Computed values

transition-state theory on HSE06-D3(BJ)//r2SCAN+rVV10 run on methyl-terminated amorphous SiO2 with residual OH (2.8 Si-CH3 and 1.4 OH per nm²), a model of SiOCH, reaction GeH4 → GeH3* + H* (with the H going to the surface's O, opening one of the surface's Si-O bonds), A = 1.45 nm², P = 10 Pa (remark: r2SCAN+rVV10 missed its lab check on sticking probabilities; a lower path may exist; one patch of a glass that a learned potential made; the slab may have a lower form; with estimated vibrations) finished: log10 of the net rate per site in s⁻¹, ignoring competing reactions (150 °C) = -28.0, log10 of the net rate per site in s⁻¹, ignoring competing reactions (250 °C) = -22.3, log10 of the net rate per site in s⁻¹, ignoring competing reactions (350 °C) = -18.5, log10 of the net rate per site in s⁻¹, ignoring competing reactions (450 °C) = -15.7